Crystal	Symmetry	System	Theory	Hole mass (harmonic mean over directions) [m_e]
PbSbAsO$_{6}$	P312	-	GGA-PBEsol	0.665
Hf$_{3}$S$_{5}$Se	Cm	two-dimensional (2D) nanosheet, 1 layer	GLLB-SC	0.275